Calculated properties

[HISS] interstitial H atom in the vicinity of the a-HfO₂/a-InGa₃Zn₂O₈ interface, depth of 0.6 Å in amorphous InGa₃Zn₂O₈ from interface 2, 1 O neighbor(s) in charge state +1, 1 Ga and 1 Hf neighbor(s) in charge state -1 (remark: one site in one model; one charge is only metastable; the same calculation in HSE06 missed its lab check): +1/0 trap level above the valence band edge of amorphous InGa₃Zn₂O₈ = 6.23 eV
[TASK] oxygen vacancy near the a-Al₂O₃/a-InGa₃Zn₂O₈ interface, at a depth of 1.9 Å in amorphous Al₂O₃ from interface 1, with 2 Al and 1 Ga nearest neighbors (remark: one site in one model; a metastable level in HSE06; a nearby site is lower; a lower state of another sort isn't counted; a lower structure may be missing; the same calculation in HSE06 missed its lab check): +2/+1 trap level above the valence band edge of amorphous InGa₃Zn₂O₈ = 2.71 eV